Computed values

crystal  space group  theory  formation energy from the elements [eV/atom]
Y<sub>2</sub>Mg<sub>11</sub>Si  No. 129  DFT (r2SCAN)  -0.10